formula & symmetry & case & functional & result \\
\hline
Cr₃Ti₃O₈ & R3̄m, No. 166 & double counting: following, kelvin: 600 & PBEsol+DMFT at 600 K, paramagnetic & paramagnet's gap by DMFT 0.0 eV; paramagnet's largest lasting local moment along one axis by DMFT 4.7 μB; largest instantaneous local moment along one axis by DMFT 4.76 μB \\
PbBe₂Ge₂O₇ & Pmn2₁, No. 31 & - & r2SCAN & calculated band gap 4.31 eV \\